{"compound": "cubic perovskite CsCaCl3", "space_group": "Pm-3m", "system": "point defect Cd(Ca), 1 in every 7 substituted", "method": "PBE+D3(BJ)", "substitution energy [eV]": 4.34}
{"compound": "As1 Ni1", "system": "slab model of the (11-20) surface, thickness ≈ 7 Å, Fe substituted for the outermost Ni", "method": "AM05", "total magnetic moment per atom [μB per atom]": 0.34}
{"compound": "AuCu3-type YIn3 (111)", "system": "t_film = 7.9 Å", "method": "GGA-PBE", "remark": "doubtful: it includes the strain energy of another functional's geometry", "specific surface energy [J/m²]": 0.66}
{"compound": "Ba1 O6 Sr1 Ti2", "space_group": "Fm-3m", "method": "GGA-PBEsol", "remark": "doubtful: it includes the strain energy of another functional's geometry", "ΔH_mix relative to SrTiO3 (I4/mcm) and BaTiO3 (I4/mcm) [meV/atom]": 7.590}
{"compound": "Mo2 S3 Se1", "space_group": "P2/m", "system": "two-dimensional (2D) nanosheet, 1-layer-thick film", "method": "PBE+D3(BJ)", "cleavage energy [J/m²]": 0.53}
{"compound": "Ge3 N8 Si3", "space_group": "P-6", "method": "PBE0", "theoretical largest energy gap near the Fermi level [eV]": 5.199, "theoretical electronic gap between occupied and empty levels [eV]": 5.199}
{"compound": "C2 N3 Ti5 (100)", "space_group": "C2/m", "system": "t_film = 4.4 Å", "method": "GGA-PBEsol", "remark": "doubtful: it includes the strain energy of another functional's geometry", "specific surface energy [J/m²]": 4.52}
{"compound": "Cd1 Hg1 Se1 Te1", "space_group": "P3m1", "method": "PBEsol+D3(BJ)", "theoretical VBM–CBM gap [eV]": 0.00}